crystal & symmetry & theory & remark & result \\
\hline
Ba3Sr3GaBiO2 & P-4m2 & DFT-PBE & doubtful: the cell and its end members may not have kept one structure & mixing energy relative to Ba6GaBiO2 and Sr6GaBiO2 in the P4/mmm structure 18.52 meV per atom \\
AlInP2 & Cm & DFT-PBE & - & mixing energy relative to InP and AlP in the P63mc structure 3.805 meV per atom \\